Simulation summary

## MgGeN2 (space group R-3m), ε_biax = +1% in the (0001) plane
DFT-PBEsol results
static k value: 23.8